Task: estimate the scalar-relativistic CCSD(T) result for an isolated pair of neutral S and Tc atoms (lowest electronic state found, head-on collision, by centre-of-mass energy) (remark: not checked against measurements).
Answer: distance of closest approach (at 1 eV) 1.649 Å, distance of closest approach (at 3 eV) 1.585 Å, distance of closest approach (at 10 eV) 1.447 Å, distance of closest approach (at 30 eV) 1.261 Å, distance of closest approach (at 100 eV) 1.013 Å and distance of closest approach (at 300 eV) 0.785 Å

Task: estimate the transition-state theory on rev-vdW-DF2//r²SCAN+rVV10 result for the reaction Mo(CO)6 → MoC6O6(NH2)* (in which the surface's Si-N bond parts, with what it took from the surface in brackets) at a full inhibitor layer of butanal (bound by butanal → C4H8O*; 0.9 per nm²) on a-Si3N4 with an areal density of 4.3 per nm² for NH2 and 4.3 per nm² for NH (1.16 nm² supercell, gas pressure 10 Pa) (remark: not checked against measurements; from a constrained structure, not a true saddle; its edge-sharing tetrahedra may be unusually reactive; one patch of a glass that a learned potential made; the slab has a lower form; with estimated vibrations).
Answer: log10 of the rate constant of the reaction from the adsorbed state in s⁻¹ (250 °C) -0.7

Q: What does HSE06 give for an O vacancy near the interface of amorphous SiO2 on amorphous InGaZnO4 (model 2) (6.4 Å into the amorphous InGaZnO4 from interface 2, total charge 0, reaction: the O vacancy + H2 → 2 H on its cations) (remark: one path at one site in one model; an end point may not be fully relaxed; more than one step, with one saddle converged; not checked against measurements)?
A: The reverse barrier is 1.07 eV.

Q: What does r2SCAN give for Ge on Y's site in cubic Y2O3 [Ia-3] (charge +1, on the Y site with 6 O at 2.25 to 2.33 Å) (remark: such values missed their lab check)?
A: The initial-state O 1s binding-energy shift from the perfect crystal (mean over 4 atoms 1.8 Å from the defect's centre) is 1.25 eV and the initial-state O 1s binding-energy shift from the perfect crystal (mean over 2 atoms 2.8 Å from the defect's centre) is -0.20 eV.

Task: estimate the HSE06 on r²SCAN geometries result for F-43m InP containing 7.3×10²⁰ cm⁻³ of Se_P defects (3.7% of P sites) (without spin-orbit coupling, r2SCAN+rVV10 cell size and shape kept as before doping, periodically spaced neutral dopants) (remark: this method missed its lab check).
Answer: calculated change in the band gap on doping (between the host-like band edges) -0.072 eV

Task: estimate the r2SCAN result for a Ga atom (bonded to 4 O; 3.71 Å from the defect) at interstitial H (charge -1; as a hydroxyl; nearest metals Ga at 2.4 Å, In at 2.5 Å, Ga at 2.8 Å, Ga at 2.9 Å and In at 3.0 Å) in amorphous phase of In-Ga-Zn-O with 1:2:1 cation stoichiometry (remark: such values missed their lab check; a learned potential made the glass; it may ionize in a larger cell; metals trap two of the electrons, and in HSE06 such forms are almost never as stable as charge +1; includes a lasting rearrangement of the glass).
Answer: quadrupole coupling C_Q of ⁷¹Ga 18.3 MHz and field-gradient asymmetry η 0.80

Q: What does harmonic transition-state theory on optB88-vdW//rev-vdW-DF2 give for BH2* → BH* + H* on W(110) (remark: the same calculation in rev-vdW-DF2 missed its lab check on barriers)?
A: The log10 of the forward rate constant in s⁻¹ (200 °C) is 9.5, the log10 of the forward rate constant in s⁻¹ (300 °C) is 10.1, the log10 of the forward rate constant in s⁻¹ (400 °C) is 10.5 and the log10 of the backward rate constant in s⁻¹ (300 °C, per site at unit coverages) is 9.5.

Q: What does RPBE//rev-vdW-DF2 give for an adlayer of (CH3)3CN on Si-terminated NbSi2(10-12) (1.53 nm² cell) (remark: not checked against measurements; the surface itself rearranges; may be far too high, as forms that rebuild the surface were set aside)?
A: The mean formation energy per adsorbate (4.6 per nm², against CH4(g), NH3(g) and H2(g)) is 5.02 eV.

Task: estimate the ωB97M-V/SMD//B3LYP-D4 result for TS3 for In–P cleavage by HCl in the InP cluster model In(OH)2(H2O)-PH2 in aqueous solution (3 further explicit waters, etchant at 1 mol/L, its parts already together, a path on which the metal first binds the new group; at this point: In-P breaks).
Answer: In-P Wiberg bond order (bond to the leaving group) 0.10, intrinsic atomic orbital charge on the central In 1.43 e and intrinsic atomic orbital charge on the leaving P 0.07 e

Task: estimate the PBE0-D3(BJ)//ωB97X-D3(BJ) result for the gas-phase ion-pair formation e⁻ + CuCl(NMe3) → Cu(NMe3)⁺ + Cl⁻ + e⁻ (remark: not checked against measurements).
Answer: thermochemical threshold energy at 0 K 7.00 eV

Q: What does harmonic transition-state theory on optB88-vdW//rev-vdW-DF2 give for C2H6* → C2H5* + H* on Ir(211) (remark: the same calculation in rev-vdW-DF2 missed its lab check on barriers)?
A: The log10 of the forward rate constant in s⁻¹ (200 °C) is 10.2, the log10 of the forward rate constant in s⁻¹ (300 °C) is 10.5, the log10 of the forward rate constant in s⁻¹ (400 °C) is 10.8, the log10 of the backward rate constant in s⁻¹ (300 °C, per site at unit coverages) is 4.4 and the log10 of the reaction probability per collision from the gas (300 °C) is -0.8.

Q: What does PBEsol on HSE06 geometries give for the mean line of the regular Si atoms inside the amorphous SiO2 in a stack of a-SiO2/β-Ga2O3(-201) (remark: one small model of the interface; the frozen core made Si's shifts 12% too large in test molecules)?
A: The standard deviation over atoms of the initial-state Si 2p shift is 0.14 eV.

Task: estimate the ωB97M-V//ωB97X-D3(BJ) result for removal of one neutral iodine atom from SiF3I⁺ in vacuum to leave SiF3⁺ (remark: not checked against measurements).
Answer: dissociation energy at 0 K 2.12 eV

Q: What does rev-vdW-DF2//r²SCAN+rVV10 give for the reaction HF(g) → HF(surface, split or whole) on fluorinated wurtzite-type ZnO(10-10) (restructured, F-bearing) after a surface HF uptake of 0.7 molecules/nm² (lateral cell area of 1.34 nm²) (remark: not checked against measurements; a rebuilt layer, which a real surface needn't reach)?
A: The mean reaction energy (from zero up to this coverage) is -1.17 eV.

Q: What does ωB97M-V//ωB97X-D3(BJ) give for gaseous SbHPh (name: hydrido(phenyl)antimony) (remark: not checked against measurements)?
A: The adiabatic ionization energy is 7.45 eV.

Task: estimate the r2SCAN result for an O atom (bonded to 1 Ga and 2 Zn at 1.81 to 2.02 Å) in a-InGaZnO4 obtained at a quenching rate of 270 K ps⁻¹ (defect-free quenched configuration #5) (remark: such values missed their lab check; a learned potential made the glass).
Answer: quadrupole coupling C_Q of ¹⁷O 4.34 MHz and field-gradient asymmetry η 0.62